HSE06 hybrid DFT predicts that Y2ScCu2AgO6 in C2 has a calculated band-gap energy of 3.76 eV.